Q: What does r2SCAN-D4//PBE0-D3(BJ) give for the gas-phase reaction BCl3 + HF → BFCl2 + HCl (remark: not checked against measurements; the barrier from the reactants' complex may be much higher)?
A: The enthalpy of activation at 298 K (one step, relative to separated reactants) is 45.8 kJ/mol.

Q: What does r2SCAN give for a Zn atom (bonded to 4 O; 3.56 Å from the defect) at interstitial H (charge -1; as H on metal; nearest metals Zn at 1.6 Å, In at 2.2 Å, Ga at 2.2 Å, Ga at 3.3 Å and Zn at 3.6 Å) in amorphous In-Ga-Zn oxide (In:Ga:Zn = 1:2:1) (remark: not checked against measurements; a learned potential made the glass; usually not the lowest form at this charge; includes a lasting rearrangement of the glass; without the cell's charged background, about 0.2 eV higher per unit of positive charge; with the core hole its sign may differ)?
A: The Zn 1s binding energy shift in the initial-state approximation, relative to the Zn mean in the pristine film is 0.31 eV and the Zn 1s BE shift (initial state only, same atom, defective minus pristine) is 0.06 eV.

Q: What does HISS give for a Ga-site vacancy next to Sc substituting for Ga in wurtzite GaN [P6₃mc] (total magnetic moment 2 μB for q = -1 and 1 μB for q = -2) (remark: such values missed their lab check)?
A: The relaxation energy in charge state -1, from the equilibrium geometry of charge state -2 is 0.71 eV, the Huang–Rhys factor in charge state -1, starting from the geometry of charge state -2 is 16, the effective phonon energy ħΩ in charge state -1, along the -1/-2 configuration coordinate is 38 meV, the relaxation energy in charge state -2, from the equilibrium geometry of charge state -1 is 0.74 eV, the Huang–Rhys factor in charge state -2, starting from the geometry of charge state -1 is 16 and the effective phonon energy ħΩ in charge state -2, along the -1/-2 configuration coordinate is 41 meV.

Q: What does r2SCAN-D4//rev-vdW-DF2 give for the sublimation Ir2(C3H3N2)2(CO)4(s) → Ir2(C3H3N2)2(CO)4(g) (C3H3N2 has SMILES c1cn[n-]c1) (molecular crystal, space group Pnma, 4 formula units per primitive cell, hypothetical packing copied from the Rh analogue) (remark: the same calculation in rev-vdW-DF2 missed its lab check on differences between like compounds)?
A: The magnitude of the static lattice energy (vibrations neglected) is 116.2 kJ/mol, the sublimation enthalpy at 298 K, estimated as the static lattice energy magnitude minus 2RT is 111.2 kJ/mol and the D4 dispersion contribution to the static sublimation energy is 74.0 kJ/mol.

Task: estimate the r2SCAN on r2SCAN+rVV10 geometries result for wurtzite AlN with In replacing Al at the 180° domain wall on (112̄0) (armchair inversion domain wall, charge state q = 0, areal defect density 1/(107 Å²), flat-wall motion) (remark: not checked against measurements).
Answer: barrier to the wall stepping through the defect in the more favorable direction 2.015 eV, barrier to the wall stepping through the defect in the less favorable direction 2.015 eV, ΔE_barrier for the DW to pass the defect, overall, easier direction 2.267 eV, overall activation energy for the domain wall to cross the defect, harder direction 2.267 eV and ΔE‡ for motion of the undefected domain wall, same area of wall 2.048 eV

Q: What does HSE06 on r2SCAN geometries give for an H atom (neighbours Ga at 1.65 Å (which has 3 O), Zn at 1.76 Å (3 O); nearest O at 2.78 and 2.80 Å) at an O vacancy holding two H (charge 0; as two H on metals; the missing O was bonded to 1 In and 2 Ga; nearest metals Ga at 1.6 Å, In at 2.2 Å, Ga at 2.5 Å, Zn at 2.9 Å and Ga at 3.6 Å) in low-density amorphous structure of InGaZnO₄ at 5.53 grams per cubic centimetre (remark: such values missed their lab check, which had only other elements; a learned potential made the glass)?
A: The quadrupolar coupling C_Q(²H) is 0.077 MHz and the quadrupole asymmetry parameter η is 0.18.

Q: What does r2SCAN+rVV10//rev-vdW-DF2 give for SiH2Br2 adsorbed on Mo(321) (remark: the same calculation in rev-vdW-DF2 missed its lab check; some starts fell apart, so it may be short-lived)?
A: The E_ads (negative if bound) is -1.14 eV and the formation energy E_f with respect to gaseous HBr, SiH₄ and H₂ is -2.74 eV.

Task: estimate the r2SCAN result for Al substituting for Si in 4H-SiC (4H polytype, charge -1, on the Si site with 4 C at 1.89 to 1.90 Å, atom: Si with 4 C at 1.85 to 1.90 Å, 3.1 Å from the defect).
Answer: ground-state q_Bader(Si) 2.73 e and Δq_Bader(Si) relative to the pristine bulk 0.00 e